Within r2SCAN meta-GGA, an O atom (bonded to 3 Ga; 2.55 Å from the defect) at interstitial H (charge -1; as H on metal; nearest metals In at 1.8 Å, Ga at 2.1 Å, Ga at 2.6 Å, Ga at 2.8 Å and Ga at 2.8 Å) in a-InGaZnO₄ cooled at a rate of 3 × 10¹² K/s (remark: such values missed their lab check; a learned potential made the glass; usually not the lowest form at this charge; includes a lasting rearrangement of the glass) is found to have a nuclear quadrupole coupling constant C_Q of ¹⁷O of 5.54 MHz and an asymmetry parameter of the nuclear quadrupole interaction of 0.44.
Within HSE06 ΔSCF on r²SCAN geometries, an In atom (with a share of the trapped electrons; neighbours O at 2.09, 2.11, 2.11 and 2.13 Å; nearest metal In at 2.83 Å; 2.08 Å from the defect) at an O vacancy holding one H (charge -1; as H on metal; the missing O was bonded to 2 In and 1 Ga; nearest metals In at 1.8 Å, In at 2.1 Å, Ga at 2.1 Å, In at 3.7 Å and Ga at 3.7 Å) in amorphous indium-gallium oxide (1:1 In:Ga) (remark: not checked against measurements; a learned potential made the glass; metals trap two of the electrons, and in HSE06 such forms are almost never as stable as charge +1; without the cell's charged background, about 0.2 eV higher per unit of positive charge) is found to have a core-electron binding energy shift ΔCEBE of In 3d from the In mean in the defect-free film of -0.35 eV.